DFT results

Within PET-OMat corrected by r²SCAN, by classical dynamics, Sc₄Nb₄F₂₇ in P1̄, #2 (element: F, temperature: 800, vacancies: 2) is found to have a log10 of the F tracer diffusion coefficient (or its upper bound) at 800 K with 2% F vacancies, from MD with a DFT-corrected potential of -6.10 cm²/s, a log₁₀ F-ion conductivity (or upper bound) at 800 K with 2% F vacancies from MD with a DFT-corrected potential of -1.14 S/cm and an Arrhenius barrier E_act for F diffusion at a vacancy fraction of 2% on F sites, by MD with a DFT-corrected force field of 0.41 eV.